DFT results

Calculations on Rh7Ga3 [C2/m] with r2SCAN yield an electrons per atom (filled shells, Rh 4d) of 8.3, a band centre from the Fermi level (filled shells, Rh 4d) of -2.60 eV, an electrons per atom (filled shells, Ga 4s) of 1.1, a band centre from the Fermi level (filled shells, Ga 4s) of -7.37 eV, an electrons per atom (filled shells, Ga 4p) of 2.1 and a band centre from the Fermi level (filled shells, Ga 4p) of -3.91 eV.

With r2SCAN, we obtain for tetragonal BaCoNiP2 [I-4m2] an electrons per atom (filled shells, Ba 5p) of 6.0, a band centre from the Fermi level (filled shells, Ba 5p) of -13.87 eV, an electrons per atom (filled shells, Co 3d) of 7.9, a band centre from the Fermi level (filled shells, Co 3d) of -2.69 eV, an electrons per atom (filled shells, Ni 3d) of 8.9 and a band centre from the Fermi level (filled shells, Ni 3d) of -2.68 eV.

With r2SCAN, we obtain for monoclinic HoFeGe2 [P21/m] an electrons per atom (filled shells, Ho 5d) of 2.2, a band centre from the Fermi level (filled shells, Ho 5d) of -2.77 eV, an electrons per atom (filled shells, Fe 3d) of 7.0, a band centre from the Fermi level (filled shells, Fe 3d) of -2.11 eV, an electrons per atom (filled shells, Ge 4s) of 1.4 and a band centre from the Fermi level (filled shells, Ge 4s) of -9.21 eV.

With r2SCAN+U+rVV10, we obtain for ZnMnBr4 [R-3m] an electrons per atom (filled shells, Zn 3d) of 10, a band centre from the valence band top (filled shells, Zn 3d) of -5.99 eV, an electrons per atom (filled shells, Mn 3d) of 5.2, a band centre from the valence band top (filled shells, Mn 3d) of -3.20 eV, an electrons per atom (filled shells, Br 4p) of 5.6 and a band centre from the valence band top (filled shells, Br 4p) of -2.20 eV.